DFT results

transition-state theory on r²SCAN+rVV10 run on SiO2 in the amorphous state, one HF molecule, at one cell's bottleneck, in a ring of 10 Si and 10 O atoms, centred 2.34 Å from the nearest atom of the undisturbed glass, closest contact H to O 1.68 Å (remark: not checked against measurements; a learned potential made the glass; may hold only below about 10^4 Pa; uncertain by an order of magnitude or more; a real film may be far more permeable) finished: log10 of that cell's dilute-gas permeability in mol/(m s Pa) at 25 °C = -15.4
rev-vdW-DF2 run on adsorbed Ti(NH2)(HI)I3 on N/Ti-terminated TiN(100) (remark: a pose with a barely broken bond is lower; some starts fell apart, so it may be short-lived) finished: q_ads (Bader) = -0.58 e, ΔΦ upon adsorption (1 adsorbate per 1.07 nm²) = 1.70 eV, highest harmonic vibrational frequency of the adsorbate = 3413 cm⁻¹
PBEsol on rescaled r²SCAN geometries run on cobalt monosilicide (P2_13), freestanding 0.81-nm-diameter nanowire oriented along the [110] direction, 30 atoms per repeat, as Co15Si15 (remark: this method missed its lab check on elements' work functions) finished: workfunction ϕ = 4.68 eV
LDA on r²SCAN+rVV10 geometries run on a free-standing (110) film of 6 cation layers cut from tetragonal (P42/nmc) Hf0.5Zr0.5O2, indexed on a 3.6 × 3.6 × 5.2 Å cell, Hf and Zr in alternate planes, with 2 × (O replaced by NH) on each face per 26 Å² cell (remark: not checked against measurements; it may have no barrier to the lower form; sensitive to the arrangement of H; only metastable) finished: unsigned vacuum potential jump ΔV_vac between opposite faces = 0.01 eV
r²SCAN+rVV10 run on isolated Cs atom on free-standing monolayer 1H-MoS2 containing a tilt grain boundary of misorientation angle 21.8° made of 5- and 7-membered rings with Mo-Mo homoelemental bonds, at the transition state for passing through finished: deformation energy of the sheet = 4.95 eV
DFT-PBEsol run on SrTiO3 perovskite (2 In_Ti + 1 O vacancy per 8 f.u.), lowest arrangement found, stress-free, space group P1 (remark: not checked against measurements) finished: min. optical phonon freq. at Γ (39 atoms/cell, no NAC) = 40 cm⁻¹, Gamma-point frequency of the top optical branch (39-atom cell, nonanalytic term omitted) = 831 cm⁻¹
r²SCAN-D4//ωB97X-D3(BJ) run on electron-impact fragmentation of CHF2CHF gas into the cation C2HF3⁺ and the atomic anion H⁻, parent molecule: 1,2,2-trifluoroethyl radical (remark: not checked against measurements) finished: 0 K thermochemical threshold energy = 10.93 eV
DFT-HSE06 run on rutile tin(IV) oxide (P4_2/mnm), Ga_Sn defect, charge 0, spin 1/2, about C2v symmetry, nucleus: Sn with 6 O at 2.05 to 2.09 Å, 3.72 Å from the atom with the most spin, mean of 2 alike (remark: the isotropic part lacks core polarization) finished: smallest-magnitude principal value of the ¹¹⁹Sn hyperfine tensor = 14.8 MHz, principal ¹¹⁹Sn hyperfine coupling constant of intermediate magnitude = 16.0 MHz, A(¹¹⁹Sn) principal value (largest in magnitude) = 16.2 MHz
r²SCAN+rVV10//rev-vdW-DF2 run on loss of one H atom from adsorbed CH2NH2 to the surface, forming CH2NH* and H*, on Si-terminated NbSi2(10-12) (remark: not checked against measurements) finished: energy of reaction with all species adsorbed separately = -0.10 eV
HSE06 on r²SCAN geometries run on extra Cu atom in organosilicate glass (SiCOH) with CH2 as a quarter of its bridges, charge +1, Fermi level at mid-gap, mean over cells' lowest sites (remark: not checked against measurements; the glass is a bond-switching model) finished: E_sol (ref. free Cu atom) = -1.08 eV
DFT-r2SCAN run on amorphous indium gallium zinc oxide with an atomic ratio of In:Ga:Zn = 1:3:2, O atom (bonded to 1 Ga and 2 Zn; to 1 Ga and 3 Zn without the defect; 2.23 Å from the defect) at interstitial H (charge +1; as a hydroxyl; nearest metals Zn at 2.4 Å, Zn at 2.5 Å, In at 2.6 Å, Zn at 2.7 Å and Zn at 3.0 Å) (remark: not checked against measurements; a learned potential made the glass; without the cell's charged background, about 0.2 eV higher per unit of positive charge; with the core hole its sign may differ) finished: initial-state O 1s core-level shift (CLS) from the mean O binding energy in the defect-free film = 0.09 eV, initial-state O 1s core-level shift (CLS) from the same atom's binding energy in the pristine structure = -0.17 eV
DFT-HSE06 run on alpha-aluminum(III) oxide, C_Al–F_O center, in its lowest form at each charge (remark: not checked against measurements) finished: lowest eigenvalue of the elastic dipole tensor in charge state +2, with the Fermi level at the VBM (positive for lattice expansion) = -5.4 eV, intermediate principal component of the defect elastic dipole in charge state +2, Fermi energy at the valence-band maximum, positive for a defect that expands the host = -3.9 eV, largest eigenvalue of the defect force-dipole tensor at charge +2, with the Fermi level at the valence band edge (positive when the defect expands the lattice) = 23.1 eV